Crystal, Space group, Functional, Result
Ag5GaAl, Cmcm, DFT (r2SCAN), Ag 4d PDOS at EF (states/eV/Ag atom) 0.045; Ga 4s PDOS at EF (states/eV/Ga atom) 0.082; Ga 4p PDOS at EF (states/eV/Ga atom) 0.50; Al 3p PDOS at EF (states/eV/Al atom) 0.37
KNi(N2HS2)(CN)2, P21/c, r2SCAN+rVV10, electron effective mass for density of states calculations 6.8 m_e; NC (300 K) 4.4e+20 cm⁻³; splitting between the lowest and second-lowest conduction bands 0.00 eV; mh 3.4 m_e; DOS effective mass m*_DOS (holes) 4.9 m_e; Nv at 300 K 2.7e+20 cm⁻³